DFT results

Si3H8* → SiH3SiHSiH3* + H* on Si-terminated tetragonal MoSi2(112) with 16.9 preadsorbed Si atoms/nm², slab cell with a surface area of 1.24 nm² | rev-vdW-DF2 (remark: not checked against measurements; the surface itself rearranges; the layer rearranges into a lower form than its reference; the layer has a lower arrangement that the search missed) | reaction energy (each species adsorbed separately): -1.37 eV
am-InGaZnO4 with a surface OH concentration of 6.9 per nm², surface Ga atom (bonded to 3 O, and to O of the adsorbate; 1.3 Å below the adsorbate-free surface's top heavy atom) beside reacted hexafluoroacetylacetone (enol) (split into C5HF6O2 (on Ga) and H (on O)), surface concentration Γ = 0.86 nm⁻² | PBEsol ΔSCF on r2SCAN+rVV10 geometries (remark: its lab check passed, but had no case like this; one small patch, and a learned potential made the glass; the surface is metastable, as it has a lower form; other products may be lower) | core-level Ga 2p3/2 binding-energy shift (relative to the substrate's own line): 0.88 eV
a-C:H with 36 at.% H (modeled as C96H54), one H2 molecule, most stable site in a single supercell, center 2.39 Å from the nearest unperturbed host atom, shortest guest–host distance d(H–H) = 2.29 Å | r2SCAN on r2SCAN+rVV10 geometries (remark: not checked against measurements; the glass is a bond-switching model) | solution energy (from the free gas, negative if bound): 0.06 eV
amorphous TiO2 film surface with an areal OH density of 4.1/nm², reaction Ru(tmm)(CO)3 → Ru(tmm)(CO)2* + CO (Ru(tmm)(CO)3 = tricarbonyl(trimethylenemethane)ruthenium) at a full inhibitor layer of bis(dimethylamino)dimethylsilane (bound by SiMe2(NMe2)2 + H* → SiC4H12N* + C2H7N; 2.0 per nm²), less one molecule per cell,, in-plane cell area 1.46 nm², pressure of the gas 10 Pa | transition-state theory on HSE06-D3(BJ)//r2SCAN+rVV10 (remark: not checked against measurements; one patch of a glass that a learned potential made; with estimated vibrations) | log10 of the net rate per site in s⁻¹, ignoring competing reactions (150 °C): -11.9 | log10 of the net rate per site in s⁻¹, ignoring competing reactions (250 °C): -9.8 | log10 of the net rate per site in s⁻¹, ignoring competing reactions (350 °C): -8.4
RuAl (Pm-3m), O trapped at a vacancy of Al, O next to 2 Al and 2 Ru, one Ru atom moved from its own site to a site of Al, including the vacancy's formation, O taken from O2 gas, removed Al referred to the pure element | RPBE on rescaled r2SCAN geometries (remark: not checked against measurements) | solution energy (without zero-point energy): 2.28 eV | solution energy (with zero-point energy from r2SCAN): 2.31 eV
NiAl(110) (clean surface), C atom (in C2H6In; bonded to 3 H and In; one of 2 alike) of reacted InMe3 (split into C2H6In (on Al and Ni) and CH3 (on Al and Ni)), surface concentration Γ = 1.08 nm⁻² | RPBE ΔSCF on r2SCAN+rVV10 geometries (remark: not checked against measurements; other products may be lower) | core-level C 1s binding-energy shift (relative to C bonded to 3 H and In in gaseous InMe3, after adding the adsorbate-free surface's work function): -1.49 eV
H at the Σ9 (114)[1-10] symmetric tilt grain boundary in fcc Rh, one solute atom per 1.23 nm² | r2SCAN meta-GGA (remark: not checked against measurements; the host has moments that may be an artifact; the fracture surfaces are metastable) | free-surface segregation energy from an interstitial site in bulk Rh (negative if bound) (solute left where the cleavage finds it): -0.91 eV
amorphous In-Ga-Zn oxide (In:Ga:Zn = 10:1:1), In atom (with a share of the trapped electrons; neighbours O at 2.18, 2.22, 2.24, 2.30 and 2.63 Å; nearest metal In at 3.15 Å; 1.86 Å from the defect) at an O vacancy (charge 0; the missing O was bonded to 2 In and 1 Zn; nearest metals In at 1.7 Å, In at 1.9 Å, Zn at 2.1 Å, In at 3.4 Å and In at 3.5 Å) | r2SCAN ΔSCF (remark: not checked against measurements; a learned potential made the glass; it may ionize in a larger cell) | core-level In 3d binding-energy shift (relative to its element's mean in the defect-free film): -0.19 eV